According to vdW-DF-cx, a sheet of monoclinic Nb₃ReSe₈ (#8) (2 layers) (remark: doubtful) has a vacuum work function of 5.46 eV.